{"formula": "bare W(110)", "case": "ordered monolayer of the sulfonic acid C4H10O3S (R-SO3H → RSO3* + ½ H2, R = butyl), 4.72 molecules per nm², 1 per cell", "xc": "BEEF-vdW on rev-vdW-DF2 geometries", "remark": "this kind of calculation missed its lab check; such changes were mostly too negative", "ΔΦ [eV]": -3.34}
{"formula": "adsorbate-free anatase TiO2(101)", "case": "ordered monolayer of the carboxylic acid C12H24O2 (R-COOH → RCOO* + H*, R = undecyl, H* on a surface anion), areal density 2.58 nm⁻², 1-molecule supercell", "xc": "optB88-vdW on rev-vdW-DF2 geometries", "remark": "this kind of calculation missed its lab check; such changes were mostly too negative", "surface-dipole contribution to the work function change on coating (vacuum-level step, no band bending) [eV]": -1.42}
{"formula": "bare Cu(100) surface", "case": "ordered monolayer of the thiol C6H6S (R-SH → RS* + ½ H2, R = phenyl), areal density 3.94 nm⁻², 2-molecule supercell", "xc": "BEEF-vdW on rev-vdW-DF2 geometries", "remark": "this kind of calculation missed its lab check; without the metal adatoms that real thiolates bind; such changes were mostly too negative", "ΔΦ [eV]": -1.29}
{"formula": "bare Ru(0001) surface", "case": "ordered monolayer of the phosphonic acid C4H11O3P (R-PO(OH)2 → RPO3* + H2, R = butyl), areal density 3.17 nm⁻², 1-molecule supercell", "xc": "rev-vdW-DF2", "remark": "this kind of calculation missed its lab check; such changes were mostly too negative", "ΔΦ [eV]": -0.91}
{"formula": "bare Ni(111) surface", "case": "ordered monolayer of the thiol C2H6S (R-SH → RS* + ½ H2, R = ethyl), areal density 3.85 nm⁻², 1-molecule supercell", "xc": "optB88-vdW on rev-vdW-DF2 geometries", "remark": "this kind of calculation missed its lab check; such changes were mostly too negative; noisy by about 0.05 eV", "ΔΦ [eV]": -1.91}
{"formula": "bare Rh(111) surface", "case": "ordered monolayer of the thiol C12H26S (R-SH → RS* + ½ H2, R = dodecyl), areal density 5.36 nm⁻², 1-molecule supercell", "xc": "rev-vdW-DF2", "remark": "this kind of calculation missed its lab check; such changes were mostly too negative", "ΔΦ [eV]": -2.02}
{"formula": "bare Cu2O(111) surface", "case": "ordered monolayer of the carboxylic acid C13H23F3O2 (R-COOH → RCOO* + H*, R = 12,12,12-trifluorododecyl, H* on a surface anion), areal density 2.15 nm⁻², 2-molecule supercell", "xc": "rev-vdW-DF2", "remark": "this kind of calculation missed its lab check; such changes were mostly too negative; a non-stoichiometric surface may be more stable; protons moved, so the layer isn't quite the equation's product; includes a rearrangement of the surface", "surface-dipole contribution to the work function change on coating (vacuum-level step, no band bending) [eV]": -0.55}
{"formula": "pristine (-111) facet of monoclinic-phase ZrO2", "case": "ordered monolayer of the phosphonic acid C4H11O3P (R-PO(OH)2 → RPO3H* + H*, R = butyl, H* on a surface anion), areal density 4.51 nm⁻², 2-molecule supercell", "xc": "BEEF-vdW on rev-vdW-DF2 geometries", "remark": "this kind of calculation missed its lab check; such changes were mostly too negative; a proton has passed between the heads, so the equation gives their average form", "surface-dipole contribution to the work function change on coating (vacuum-level step, no band bending) [eV]": -1.08}
{"formula": "bare Co(0001)", "case": "ordered monolayer of the phosphonic acid C11H25O3P (R-PO(OH)2 → RPO3H* + ½ H2, R = undecyl), 4.76 molecules per nm², 1 per cell", "xc": "optB88-vdW on rev-vdW-DF2 geometries", "remark": "this kind of calculation missed its lab check; such changes were mostly too negative; noisy by about 0.05 eV", "ΔΦ [eV]": -1.69}
{"formula": "hydroxylated (0001) surface of α-Al2O3 with a bridging OH coverage of 15.3 per nm²", "case": "ordered monolayer of the aminosilane C10H17NSi (O-H* + R-SiMe2(NMe2) → O-SiMe2R* + HNMe2, R = phenyl), areal density 2.04 nm⁻², 2-molecule supercell", "xc": "optB88-vdW on rev-vdW-DF2 geometries", "remark": "this kind of calculation missed its lab check; such changes were mostly too negative", "surface-dipole contribution to the work function change on coating (vacuum-level step, no band bending) [eV]": 0.36}
{"formula": "Si(100)-(2×1):H with one H per dimer Si", "case": "ordered monolayer of the alkene C6H12 (Si-H* + R-CH=CH2 → Si-CH2CH2R*, R = butyl), areal density 3.38 nm⁻², 2-molecule supercell", "xc": "r²SCAN+rVV10 on rev-vdW-DF2 geometries", "remark": "this kind of calculation missed its lab check; such changes were mostly too negative", "surface-dipole contribution to the work function change on coating (vacuum-level step, no band bending) [eV]": -0.70}
{"formula": "bare TiN(100) surface", "case": "ordered monolayer of the thiol C18H38S (R-SH → RS* + ½ H2, R = octadecyl), areal density 3.2 nm⁻², 2-molecule supercell", "xc": "rev-vdW-DF2", "remark": "this kind of calculation missed its lab check; such changes were mostly too negative", "ΔΦ [eV]": 0.65}
{"formula": "bare Au(111)", "case": "ordered monolayer of the phosphonic acid C12H27O3P (R-PO(OH)2 → RPO3H* + ½ H2, R = dodecyl), 4.58 molecules per nm², 1 per cell", "xc": "rev-vdW-DF2", "remark": "this kind of calculation missed its lab check; such changes were mostly too negative; without the herringbone reconstruction", "ΔΦ [eV]": -1.18}
{"formula": "pristine (001) facet of monoclinic-phase WO3", "case": "ordered monolayer of the phosphonic acid C2H7O3P (R-PO(OH)2 → RPO3H* + H*, R = ethyl, H* on a surface anion), areal density 3.69 nm⁻², 2-molecule supercell", "xc": "r²SCAN+rVV10 on rev-vdW-DF2 geometries", "remark": "this kind of calculation missed its lab check; such changes were mostly too negative; protons moved, so the layer isn't quite the equation's product", "surface-dipole contribution to the work function change on coating (vacuum-level step, no band bending) [eV]": -1.83}
{"formula": "pristine (-111) facet of monoclinic-phase HfO2", "case": "ordered monolayer of the phosphonic acid C11H26NO3P (R-PO(OH)2 → RPO3H* + H*, R = 11-aminoundecyl, H* on a surface anion), areal density 4.58 nm⁻², 2-molecule supercell", "xc": "r²SCAN+rVV10 on rev-vdW-DF2 geometries", "remark": "this kind of calculation missed its lab check; such changes were mostly too negative; a proton has passed between the heads, so the equation gives their average form", "surface-dipole contribution to the work function change on coating (vacuum-level step, no band bending) [eV]": -1.82}
{"formula": "bare Mo(110) surface", "case": "ordered monolayer of the phosphonic acid C4H11O3P (R-PO(OH)2 → RPO3* + H2, R = butyl), areal density 4.77 nm⁻², 1-molecule supercell", "xc": "BEEF-vdW on rev-vdW-DF2 geometries", "remark": "this kind of calculation missed its lab check; such changes were mostly too negative", "ΔΦ [eV]": -1.12}